{"compound": "unsupported 8-cation-layer Hf0.5Zr0.5O2 (011) slab cleaved from the monoclinic P21/c phase", "system": "alternating Hf/Zr layers, coverage of 3 HF per 38 Å² surface cell on each side", "method": "r²SCAN+rVV10", "remark": "the same calculation in HSE06 missed its lab check; sensitive to the arrangement of H; the k-mesh can miss a band edge", "bulk-based ionization potential (IP) of the surface with higher E_vac [eV]": 7.87, "IP (bulk VBM, lower-vacuum-level side) [eV]": 7.81}